Simulation summary

r²SCAN gives rhenium diffusing through bulk rhodium (remark: this method missed its lab check; not relaxed in its magnetic state) a migration energy of the Re–vacancy pair on Rh sites of 2.68 eV.